## gas-phase InF3 + SiH(CH3)3 ligand-exchange product complex before dissociation into InHF2 and SiF(CH3)3, singlet
PBE0-D3(BJ)//ωB97X-D3(BJ) results
remark: not checked against measurements
H − H(separated reactants) at 298 K: -200.8 kJ mol⁻¹

## an intermediate of the gas-phase ligand exchange Rh(EtCp)(cod) + Al(CH3)3 → Rh(CH3)(cod) + Al(EtCp)(CH3)2, singlet, with both the old and the new bonds; cod: 1,5-cyclooctadiene
PBE0-D3(BJ)//ωB97X-D3(BJ) results
remark: not checked against measurements
H − H(separated reactants) at 298 K: 17.0 kJ mol⁻¹

## product complex of the gas-phase ligand exchange Ir(acac)(cod) + Al(CH3)3 → Ir(CH3)(cod) + Al(acac)(CH3)2, singlet; acac: acetylacetonate, cod: 1,5-cyclooctadiene
r²SCAN-D4//ωB97X-D3(BJ) results
remark: not checked against measurements
H − H(separated reactants) at 298 K: -200.3 kJ mol⁻¹

## reactant complex of the gas-phase ligand exchange Ti(N(CH3)2)3Cp + AlCl3 → Ti(N(CH3)2)3Cl + AlCpCl2, singlet
r²SCAN-D4//ωB97X-D3(BJ) results
remark: not checked against measurements
H − H(separated reactants) at 298 K: -166.0 kJ mol⁻¹

## reactant complex of the gas-phase silylation Ru(Me-amd)2(CO)2 + SiH2Cl2 → Ru(Me-amd)(SiHCl2)(CO)2 + HMe-amd, singlet; HMe-amd: N,N'-dimethylacetamidine, Me-amd: N,N'-dimethylacetamidinate
ωB97M-V//ωB97X-D3(BJ) results
remark: not checked against measurements
H − H(separated reactants) at 298 K: -24.8 kJ mol⁻¹

## reactant complex of the gas-phase silylation WH2Cp2 + Si2Cl6 → WH(SiCl3)Cp2 + SiHCl3, singlet
ωB97M-V//ωB97X-D3(BJ) results
remark: not checked against measurements
H − H(separated reactants) at 298 K: -26.2 kJ mol⁻¹

## the product complex of the gas-phase ligand exchange Sb(N(CH3)2)3 + Al(CH3)3 → Sb(N(CH3)2)2(CH3) + Al(N(CH3)2)(CH3)2, singlet
ωB97M-V//ωB97X-D3(BJ) results
remark: not checked against measurements
H − H(separated reactants) at 298 K: -197.1 kJ mol⁻¹

## entrance-channel complex of the protolysis YCl3(g) + (CH3)3CNH2(g) → Y((CH3)3CNH)Cl2(g) + HCl(g), singlet
r²SCAN-D4//ωB97X-D3(BJ) results
remark: not checked against measurements
H − H(separated reactants) at 298 K: -161.7 kJ mol⁻¹

## the product complex of the gas-phase protolysis ScH2Br + H2 → ScH3 + HBr, singlet
r²SCAN-D4//ωB97X-D3(BJ) results
remark: not checked against measurements
H − H(separated reactants) at 298 K: 185.4 kJ mol⁻¹

## intermediate of the gas-phase ligand exchange Ru(CH3)Cp(CO)2 + Al(CH3)3 → Ru(CH3)2(CO)2 + Al(CH3)2Cp, singlet, with both the old and the new bonds
r²SCAN-D4//ωB97X-D3(BJ) results
remark: not checked against measurements
H − H(separated reactants) at 298 K: 32.3 kJ mol⁻¹

## the product complex of the gas-phase ligand exchange PtF6 + SiCl4 → PtClF5 + SiCl3F, triplet
PW6B95-D3(BJ)//ωB97X-D3(BJ) results
remark: not checked against measurements; strong spin-orbit coupling is left out
H − H(separated reactants) at 298 K: -164.4 kJ mol⁻¹

## gas-phase GaHF2 + AlH3 ligand-exchange product complex before dissociation into GaH2F and AlH2F, singlet
ωB97M-V//ωB97X-D3(BJ) results
remark: not checked against measurements
H − H(separated reactants) at 298 K: -281.1 kJ mol⁻¹

## the reactant complex of the gas-phase ligand exchange Ni(C2H5)Cl + Zn(C2H5)2 → Ni(C2H5)2 + Zn(C2H5)Cl, singlet
PBE0-D3(BJ)//ωB97X-D3(BJ) results
remark: not checked against measurements
H − H(separated reactants) at 298 K: -67.6 kJ mol⁻¹

## entrance-channel complex of the gas-phase Ru(PF3)4 + CH4 → RuH(CH3)(PF3)4 oxidative addition, singlet
PBE0-D3(BJ)//ωB97X-D3(BJ) results
remark: not checked against measurements
H − H(separated reactants) at 298 K: -29.9 kJ mol⁻¹

## pre-reaction complex of the gas-phase ligand exchange TaH3(CH3O)2 + BH3 → TaH4(CH3O) + BH2OCH3, singlet
r²SCAN-D4//ωB97X-D3(BJ) results
remark: not checked against measurements
H − H(separated reactants) at 298 K: -185.8 kJ mol⁻¹

## the reactant complex of the gas-phase ligand exchange ZrH2Cl2 + BH3 → ZrH3Cl + BH2Cl, singlet
ωB97M-V//ωB97X-D3(BJ) results
remark: not checked against measurements
H − H(separated reactants) at 298 K: -226.3 kJ mol⁻¹

## entrance-channel complex of the protolysis AlF3(g) + (CH3)3CNH2(g) → Al((CH3)3CNH)F2(g) + HF(g), singlet
r²SCAN-D4//ωB97X-D3(BJ) results
remark: not checked against measurements
H − H(separated reactants) at 298 K: -190.2 kJ mol⁻¹

## ScCl3···HBr precursor complex on the gas-phase protolysis pathway to ScBrCl2 + HCl, singlet
r²SCAN-D4//ωB97X-D3(BJ) results
remark: not checked against measurements
H − H(separated reactants) at 298 K: -56.9 kJ mol⁻¹

## intermediate of the proton-transfer (protolysis) reaction Mo(NH2)3Cl2 + NH3 → Mo(NH2)4Cl + HCl in the gas phase, doublet, whose only reacting bonds are the old H-N and the new Mo-N, off the path
PBE0-D3(BJ)//ωB97X-D3(BJ) results
remark: not checked against measurements
H − H(separated reactants) at 298 K: 4.2 kJ mol⁻¹

## reactant complex of the gas-phase ligand exchange Cu(P(CH3)3)(acac) + Zn(C2H5)2 → Cu(P(CH3)3)(C2H5) + Zn(C2H5)(acac), singlet; acac: acetylacetonate
ωB97M-V//ωB97X-D3(BJ) results
remark: not checked against measurements
H − H(separated reactants) at 298 K: -67.8 kJ mol⁻¹

## product complex of the gas-phase ligand exchange Zr(N(CH3)2)4 + AlCl3 → Zr(N(CH3)2)3Cl + Al(N(CH3)2)Cl2, singlet
PBE0-D3(BJ)//ωB97X-D3(BJ) results
remark: not checked against measurements
H − H(separated reactants) at 298 K: -269.7 kJ mol⁻¹

## intermediate in the gas-phase ligand-exchange reaction RuOF4 + Al(CH3)2Cl → RuOClF3 + Al(CH3)2F, singlet, with both the old and the new bonds
PW6B95-D3(BJ)//ωB97X-D3(BJ) results
remark: not checked against measurements
H − H(separated reactants) at 298 K: -119.2 kJ mol⁻¹

## reactant complex of the gas-phase abstraction Ru(MeCp)2 + NH2 → Ru(cyclo[C(CH2)CHCHCHCH])(MeCp) + NH3, doublet
PBE0-D3(BJ)//ωB97X-D3(BJ) results
remark: not checked against measurements
H − H(separated reactants) at 298 K: -9.1 kJ mol⁻¹

## reactant complex of the gas-phase abstraction Mo(PhMe)2 + OH → Mo(cyclo[C(CH2)CHCHCHCHCH])(PhMe) + H2O, doublet
PW6B95-D3(BJ)//ωB97X-D3(BJ) results
remark: not checked against measurements
H − H(separated reactants) at 298 K: -92.2 kJ mol⁻¹

## reactant complex of the gas-phase abstraction MoH2(EtCp)2 + NH2 → MoH(EtCp)2 + NH3, doublet
PW6B95-D3(BJ)//ωB97X-D3(BJ) results
remark: not checked against measurements
H − H(separated reactants) at 298 K: -14.4 kJ mol⁻¹

## post-reaction complex of the gas-phase protolysis Sb(N(CH3)2)3 + HI → Sb(N(CH3)2)2I + HN(CH3)2, singlet
ωB97M-V//ωB97X-D3(BJ) results
remark: not checked against measurements
H − H(separated reactants) at 298 K: -127.3 kJ mol⁻¹

## the reactant complex of the gas-phase ligand exchange Al(CH3)2Cl + SiCl(CH3)3 → Al(CH3)Cl2 + Si(CH3)4, singlet
PBE0-D3(BJ)//ωB97X-D3(BJ) results
remark: not checked against measurements
H − H(separated reactants) at 298 K: -49.3 kJ mol⁻¹

## the reactant complex of the gas-phase abstraction Co(Me-amd)2 + CH3 → Co(CH3NC(CH3)NCH2)(Me-amd) + CH4, triplet; Me-amd: N,N'-dimethylacetamidinate
PBE0-D3(BJ)//ωB97X-D3(BJ) results
remark: not checked against measurements
H − H(separated reactants) at 298 K: -73.2 kJ mol⁻¹

## reactant complex of the gas-phase ligand exchange SiH(N(CH3)2)3 + AlCl3 → SiCl(N(CH3)2)3 + AlHCl2, singlet
PW6B95-D3(BJ)//ωB97X-D3(BJ) results
remark: not checked against measurements
H − H(separated reactants) at 298 K: -151.3 kJ mol⁻¹

## intermediate of the gas-phase oxidative addition Ru(Me-amd)2(CO) + HI → RuH(Me-amd)2I(CO), singlet, with both the old and the new bonds; Me-amd: N,N'-dimethylacetamidinate
PBE0-D3(BJ)//ωB97X-D3(BJ) results
remark: not checked against measurements
H − H(separated reactants) at 298 K: -88.2 kJ mol⁻¹

## entrance-channel complex of the protolysis RhCl3(g) + (CH3)2NNH2(g) → Rh(CH3N(CH3)NH)Cl2(g) + HCl(g), singlet
r²SCAN-D4//ωB97X-D3(BJ) results
remark: not checked against measurements; a ground state's spin is unsure
H − H(separated reactants) at 298 K: -191.9 kJ mol⁻¹

## entrance-channel complex of gas-phase protonolysis, SnCl2 + CH3CH(CH3)OH → Sn(CH3CH(CH3)O)Cl + HCl, singlet
PBE0-D3(BJ)//ωB97X-D3(BJ) results
remark: not checked against measurements
H − H(separated reactants) at 298 K: -77.6 kJ mol⁻¹